Simulation summary

## ScPSe3S [No. 2], v_Sc defect
r²SCAN+rVV10 with HSE06 band edges results
(2+/+) CTL above the VBM: 0.14 eV
(2+/+) CTL below the CBM: 1.86 eV
(+/0) CTL above the VBM: 0.76 eV
(+/0) CTL below the CBM: 1.24 eV
(0/-) CTL above the VBM: 0.82 eV
(0/-) CTL below the CBM: 1.18 eV

## SiS2 [No. 14], S_i defect
HSE06 results
(+/0) CTL above the VBM: 0.63 eV
(+/0) CTL below the CBM: 3.45 eV
(0/2-) CTL above the VBM: 3.49 eV
(0/2-) CTL below the CBM: 0.59 eV

## Hf3ZrO8 [No. 121], v_O defect, 8i site at (0.25, 0.25, 0.35)
DD-RSH-CAM results
remark: further charges may be stable
(2+/0) CTL above the VBM: 5.25 eV
(2+/0) CTL below the CBM: 1.97 eV

## MgZn3Se4 [No. 215], F_Se defect
HSE06 results
(+/-) CTL above the VBM: 2.34 eV
(+/-) CTL below the CBM: 0.29 eV

## YP5O14 [No. 15], F_O defect, Wyckoff site 8f, x = 0.08, y = 0.07, z = 0.09
HSE06 results
(+/-) CTL above the VBM: 4.44 eV
(+/-) CTL below the CBM: 3.06 eV

## wolframite-type ZnWO4, Cr_Zn defect
HSE06 results
(0/-) CTL above the VBM: 4.33 eV
(0/-) CTL below the CBM: 0.05 eV

## Tm6UO12 [No. 148], Mg_Tm defect
HSE06 results
remark: 4f levels left out
(+/-) CTL above the VBM: 1.18 eV
(+/-) CTL below the CBM: 2.54 eV

## YBiO3 [No. 161], v_O defect
DD-RSH-CAM results
remark: further charges may be stable
(2+/0) CTL above the VBM: 2.89 eV
(2+/0) CTL below the CBM: 2.17 eV

## monoclinic HfO2 [No. 14], S_O defect
r2SCAN results
remark: S_O(+8) may not be converged; the host may rearrange around S_O(+6); S_O(+6) may not be converged
(8+/6+) CTL above the VBM: -0.34 eV

## Ca2MgAs2 [No. 36], Li_Mg defect
DD-RSH-CAM results
(0/-) CTL above the VBM: 0.04 eV
(0/-) CTL below the CBM: 2.05 eV

## BiSnBS4 [No. 4], In_Sn defect
r²SCAN+rVV10 with HSE06 band edges results
remark: further charges may be stable
(+/-) CTL above the VBM: 0.96 eV
(+/-) CTL below the CBM: 1.09 eV

## MgZn7O8 [No. 8], Co_Mg defect
HSE06 results
(+/0) CTL above the VBM: 1.04 eV
(+/0) CTL below the CBM: 1.77 eV

## Dy2OS2 [No. 14], Mg_Dy defect, on the 4e position, fractional coordinates 0.08, 0.14, 0.32
DD-RSH-CAM results
remark: further charges may be stable; 4f levels left out
(0/-) CTL above the VBM: 0.45 eV
(0/-) CTL below the CBM: 3.50 eV

## CaY2S4 [No. 62], Cl_S defect, Wyckoff position 4c at (0.03, 0.25, 0.88)
HSE06 results
remark: further charges may be stable
(+/0) CTL above the VBM: 2.43 eV
(+/0) CTL below the CBM: 0.03 eV

## CuHg2AlSe4 [No. 82], La_Hg defect, Wyckoff position 2c at (0, 0.5, 0.25)
DD-RSH-CAM results
(+/0) CTL above the VBM: 1.22 eV
(+/0) CTL below the CBM: 0.00 eV

## CdZn2S3 [No. 9], v_S defect, 4a site at (0.14, 0.26, 0.87)
HSE06 results
remark: further charges may be stable
(2+/0) CTL above the VBM: 1.58 eV
(2+/0) CTL below the CBM: 1.24 eV